[HSE] monoclinic ZrO₂, C-for-O substitution adjacent to a C-for-O substitution, charge +1, spin 1/2, on the O site with 3 Zr at a mean 2.09 Å and the O site with 3 Zr at a mean 2.09 Å, about C1 symmetry, nucleus: O with 4 Zr at 2.16 to 2.28 Å, 2.97 Å from the atom with the most spin: a_iso(¹⁷O) = -4.35 MHz, uniaxial hyperfine constant b of the oxygen-17 nucleus (A∥ = a + 2b) = -3.10 MHz, e²qQ/h for ¹⁷O = 0.52 MHz, EFG asymmetry (Vxx − Vyy)/Vzz = 0.29, net unpaired spin inside the atomic Voronoi polyhedron = 0.023 electrons, site-projected net spin of s character (PAW sphere) = 0.001 electrons
[PBEsol on HSE06 geometries] HfO₂ (Pca2₁, #29), In-for-Hf substitution, charge +1, spin 1, about C1 symmetry, nucleus: O with 3 Hf at 2.06 to 2.15 Å, 2.73 Å from the atom with the most spin (remark: a lower, rearranged state exists; the electron may be partly the host's own): a_iso(¹⁷O) = -2.25 MHz, uniaxial hyperfine constant b of the oxygen-17 nucleus (A∥ = a + 2b) = -5.96 MHz, e²qQ/h for ¹⁷O = 0.86 MHz, net unpaired spin inside the atomic Voronoi polyhedron = 0.075 electrons
[HSE] quartz (SiO₂) (P3₂21, #154), Sn-for-Si substitution adjacent to a Hf-for-Si substitution, charge -1, spin 1/2, about C1 symmetry, nucleus: O with 1 Si at 1.59 Å and 1 Sn at 1.99 Å, 1.99 Å from the atom with the most spin (remark: a lower, rearranged state exists): a_iso(¹⁷O) = -50.3 MHz, uniaxial hyperfine constant b of the oxygen-17 nucleus (A∥ = a + 2b) = -9.56 MHz, e²qQ/h for ¹⁷O = -4.17 MHz, EFG asymmetry (Vxx − Vyy)/Vzz = 0.70, net unpaired spin inside the atomic Voronoi polyhedron = 0.060 electrons, site-projected net spin of s character (PAW sphere) = 0.006 electrons
[r2SCAN on HSE06 geometries] alpha-Al₂O₃ (R-3c, #167), La-for-Al substitution adjacent to a C-for-Al substitution, charge -2, spin 1/2, about C1 symmetry, nucleus: O with 3 Al at 1.77 to 1.83 Å, 2.43 Å from the atom with the most spin (remark: in a test radical the isotropic part was over 25% off the all-electron value): a_iso(¹⁷O) = -52.9 MHz, uniaxial hyperfine constant b of the oxygen-17 nucleus (A∥ = a + 2b) = -10.0 MHz
[DD-PBE0 on HSE06 geometries] β-Ga2O3 (C2/m), Ca on Ga's site next to Cl on O's site, charge +1, spin 1/2, on the O site with 3 Ga at a mean 1.91 Å and the Ga site with 6 O at a mean 2.00 Å, about C1 symmetry, nucleus: O with 3 Ga at 1.86 to 1.96 Å, 2.71 Å from the atom with the most spin: a_iso(¹⁷O) = -10.3 MHz, uniaxial hyperfine constant b of the oxygen-17 nucleus (A∥ = a + 2b) = -8.30 MHz, e²qQ/h for ¹⁷O = 6.76 MHz, net unpaired spin inside the atomic Voronoi polyhedron = 0.044 electrons
[PBEsol on HSE06 geometries] HfZrO₄ (Pc, #7), Pt-for-Hf substitution, polar orthorhombic phase, Hf and Zr in alternate (001) planes, charge -1, spin 1/2, about C1 symmetry, nucleus: O with 1 Pt at 2.07 Å, 1 Hf at 2.17 Å and 2 Zr at 2.18 to 2.27 Å, 2.07 Å from the atom with the most spin: a_iso(¹⁷O) = -11.6 MHz, uniaxial hyperfine constant b of the oxygen-17 nucleus (A∥ = a + 2b) = -3.26 MHz, e²qQ/h for ¹⁷O = -4.12 MHz, net unpaired spin inside the atomic Voronoi polyhedron = 0.016 electrons